single adsorbed aluminum atom on (0001)-oriented cobalt strained 1.5% in biaxial tension
functional: transition-state theory on r2SCAN+rVV10 with RPBE's prefactor
remark: not checked against measurements
single-path hopping rate in the most favorable direction at 25 °C: 5.3e+09 s⁻¹
single-path hopping rate in the most favorable direction at 100 °C: 1.8e+10 s⁻¹
single-path hopping rate in the most favorable direction at 250 °C: 7e+10 s⁻¹